Simulation summary

[GLLB-SC] Ga6P5As (P-4m2, tetragonal), -1% uniaxial strain along [100] (remark: doubtful): electron effective mass m* = 0.43 mₑ